Simulation summary

crystal & space group & case & theory & remark & smallest-magnitude principal value of the ¹⁷O hyperfine tensor [MHz] & intermediate-magnitude principal value of the ¹⁷O hyperfine tensor [MHz] & largest-magnitude principal value of the ¹⁷O hyperfine tensor [MHz] & A_iso^core(¹⁷O) [MHz] \\
\hline
zircon (ZrSiO4) & - & complex of an oxygen vacancy and an oxygen vacancy (V_{O}–V_{O}), charge -1, spin 1/2, about C2 symmetry, nucleus: O with 1 Si at 1.64 Å and 2 Zr at 2.12 to 2.23 Å, 2.23 Å from the atom with the most spin, mean of 2 alike & HSE06 hybrid DFT & this charge is never the stable one & 1.70 & 1.94 & -3.08 & 0.62 \\
alpha-quartz SiO2 & - & complex of tin on the silicon site and lithium in an interstitial position (Sn_{Si}–Li_{i}), charge 0, spin 1/2, about C1 symmetry, nucleus: O with 1 Si at 1.59 Å and 1 Sn at 1.96 Å, 1.96 Å from the atom with the most spin & HSE06 hybrid DFT & - & -57.7 & -58.0 & -109 & 12.9 \\
HfZrO4 & Pc, No. 7 & complex of gallium on the hafnium site and lanthanum on the hafnium site (Ga_{Hf}–La_{Hf}), polar orthorhombic phase, Hf and Zr in alternate (001) planes, charge -1, spin 1/2, about C1 symmetry, nucleus: O with 1 O at 2.09 Å, 1 Hf at 2.13 Å and 2 Zr at 2.15 to 2.24 Å, with the most spin & HSE06 hybrid DFT & this charge is never the stable one & -0.24 & 0.71 & -250 & 71.6 \\
cassiterite (SnO2) & - & nickel on the tin site (Ni_{Sn}), charge -2, spin 1, about D2h symmetry, nucleus: O with 3 Sn at 2.04 to 2.09 Å, 4.69 Å from the atom with the most spin, mean of 2 alike & HSE06 hybrid DFT & - & -3.09 & -3.11 & -4.16 & 0.13 \\
beta-Ga2O3 & - & strontium on the gallium site (Sr_{Ga}), charge +2, spin 3/2, on the Ga site with 6 O at a mean 2.00 Å, about Cs symmetry, nucleus: O with 3 Ga at 1.87 to 2.09 Å, 2.33 Å from the atom with the most spin, mean of 2 alike & HSE06 hybrid DFT & a lower, rearranged state exists; a state with opposed spins is lower; the ground state is unsure & -5.11 & -5.31 & -66.4 & 17.5 \\
baddeleyite-type HfO2 & - & complex of calcium on the hafnium site and tungsten on the hafnium site (Ca_{Hf}–W_{Hf}), charge +1, spin 1/2, about C1 symmetry, nucleus: O with 3 Hf at 2.04 to 2.19 Å, 2.8 Å from the atom with the most spin & HSE06 hybrid DFT & this charge is never the stable one & -0.61 & -1.01 & -21.2 & 5.63 \\
rutile TiO2 & P42/mnm & Mn on Ti's site, charge +1, spin 2, about C1 symmetry, nucleus: O with 1 Mn at 1.86 Å and 2 Ti at 1.95 to 1.96 Å, 1.86 Å from the atom with the most spin & HSE06 hybrid DFT & a lower, rearranged state exists & 0.27 & 1.76 & 7.83 & -0.28 \\
monoclinic ZrO2 & P21/c, No. 14 & complex of tantalum on the zirconium site and yttrium on the zirconium site (Ta_{Zr}–Y_{Zr}), charge +1, spin 1/2, about C1 symmetry, nucleus: O with 1 Ta at 1.91 Å, 1 Zr at 2.22 Å and 1 Y at 2.23 Å, 2.86 Å from the atom with the most spin & HSE06 hybrid DFT & - & -0.39 & -0.70 & -14.4 & 3.79 \\